Calculated properties

[rev-vdW-DF2] C10H6As4O4 (No. 69): density of states within about 0.4 eV of the Fermi level = 0.061 states/eV per atom
[vdW-DF2] Pb5Si10C (No. 156): density of states within about 0.4 eV of the Fermi level = 0.265 states/eV per atom
[TM] La6TiNbBi10 (No. 162): density of states within about 0.4 eV of the Fermi level = 0.580 states/eV per atom
[TM] Y2BiTe (No. 166): density of states within about 0.4 eV of the Fermi level = 0.425 states/eV per atom
[rev-vdW-DF2] NbPtS2TeSe (P1), P1 order with 80% unlike pairs: density of states within about 0.4 eV of the Fermi level = 0.509 states/eV per atom
[SG4] Ti4SnSe6Te4 (No. 156): density of states within about 0.4 eV of the Fermi level = 0.502 states/eV per atom
[r2SCAN] Y2SbTe (No. 123): density of states within about 0.4 eV of the Fermi level = 0.377 states/eV per atom, energy relative to the R-3m order = 6.386 meV/atom
[HSE06+D3(BJ)] VWS2Se2 (No. 164): density of states within about 0.4 eV of the Fermi level = 0.111 states/eV per atom, spin polarisation near the Fermi level = -42.88 %, largest spin moment on one atom = 1.032 μB
[r2SCAN] Nb7C2N5 (No. 71), Immm ordering, 48% unlike pairs: density of states within about 0.4 eV of the Fermi level = 0.440 states/eV per atom
[PBEsol] Ag6BiAsO8 (R3) (remark: doubtful: it relaxed to a cell whose proportions differ from the given one's by over 8%): density of states within about 0.4 eV of the Fermi level = 0.509 states/eV per atom
[r2SCAN] WTiSi2C4 (No. 156), P3m1 ordering, 20% unlike pairs (remark: doubtful: the average over energy may be far from the value at the Fermi level itself, and can even change the other way): density of states within about 0.4 eV of the Fermi level = 0.267 states/eV per atom
[r2SCAN] CoAg2Al2 (No. 160), ferromagnetically ordered: density of states within about 0.4 eV of the Fermi level = 0.353 states/eV per atom, spin polarisation near the Fermi level = -15.94 %, largest spin moment on one atom = 1.617 μB
[BEEF-vdW] Fe3Cu (No. 194): density of states within about 0.4 eV of the Fermi level = 1.109 states/eV per atom, spin polarisation near the Fermi level = 0.27 %, largest spin moment on one atom = 1.869 μB
[PBEsol] Ge13C3 (No. 160): density of states within about 0.4 eV of the Fermi level = 0.114 states/eV per atom
[HSE06] Hf3MnPd12 (No. 123), sheared by +4.5% between the [001] and [110] axes: density of states within about 0.4 eV of the Fermi level = 0.188 states/eV per atom, spin polarisation near the Fermi level = 1.58 %, energy relative to the unstrained cell = 10.17 meV/atom, shear stress = 4.592 GPa
[r2SCAN] La2AgPtGa4Al8 (No. 139): density of states within about 0.4 eV of the Fermi level = 0.227 states/eV per atom
[AM05] Ga2SbP2As (Pmm2), on the lattice of Ga2AlP2As: density of states within about 0.4 eV of the Fermi level = 0.426 states/eV per atom
[r2SCAN] mu-Ta7Co6, biaxially strained by +0.5% in the (0001) plane: density of states within about 0.4 eV of the Fermi level = 0.970 states/eV per atom, energy relative to the unstrained cell = 0.903 meV/atom, mean in-plane stress, positive in tension = 2.187 GPa
[HSE06] Sr4PdCuZn2 (No. 189) (remark: doubtful): density of states within about 0.4 eV of the Fermi level = 0.603 states/eV per atom
[PBEsol] Mn2CoSi3 (No. 65), +3% [100] uniaxial strain: density of states within about 0.4 eV of the Fermi level = 0.659 states/eV per atom, largest spin moment on one atom = 1.605 μB, uniaxial stress, positive in tension = 7.270 GPa
[r2SCAN] TaIr (No. 51): density of states within about 0.4 eV of the Fermi level = 0.726 states/eV per atom
[PBEsol] Ba2Nb5O9 (P4/mmm), +2% biaxial strain in the (001) plane: density of states within about 0.4 eV of the Fermi level = 0.215 states/eV per atom, energy relative to the unstrained cell = 13.71 meV/atom, mean in-plane stress, positive in tension = 8.047 GPa
[GFN1-xTB (tight binding)] ZrTi2SnS8 (No. 12), sheared by +3% between the [010] and [001] axes: density of states within about 0.4 eV of the Fermi level = 0.501 states/eV per atom, energy relative to the unstrained cell = 0.823 meV/atom, shear stress = 0.427 GPa
[HSE06] V2CrCo9 (P4/mmm): density of states within about 0.4 eV of the Fermi level = 0.516 states/eV per atom
[r2SCAN] CuTiN2 (Pnma): density of states within about 0.4 eV of the Fermi level = 0.251 states/eV per atom
[r2SCAN] MoGeO4 (No. 113): density of states within about 0.4 eV of the Fermi level = 0.172 states/eV per atom, spin polarisation near the Fermi level = 91.55 %, largest spin moment on one atom = 1.762 μB, energy relative to the I41md order = 2.945 meV/atom
[PBEsol] Pb3Sc2Cr2As2O5 (No. 139) (remark: doubtful): density of states within about 0.4 eV of the Fermi level = 0.290 states/eV per atom, largest spin moment on one atom = 2.516 μB
[r2SCAN] SrPtSbAs (No. 6): density of states within about 0.4 eV of the Fermi level = 0.329 states/eV per atom
[PBEsol] Fe2Pt3Ni7 (No. 12): density of states within about 0.4 eV of the Fermi level = 1.100 states/eV per atom, spin polarisation near the Fermi level = -44.10 %, shear modulus (Hill average) = 109.5 GPa, Young's modulus (Hill average) = 284.2 GPa, largest spin moment on one atom = 2.967 μB, Poisson's ratio (Hill average) = 0.298
[HSE06] Nb2W2CN2 (No. 1): density of states within about 0.4 eV of the Fermi level = 0.236 states/eV per atom
[r²SCAN+rVV10] RuCoNi2Si8 (No. 166), -3% [1-100] uniaxial strain: density of states within about 0.4 eV of the Fermi level = 0.245 states/eV per atom
[TM] NbW3S4Se4 (P-6m2), -3% biaxial strain in the (0001) plane, other dimensions held: density of states within about 0.4 eV of the Fermi level = 0.263 states/eV per atom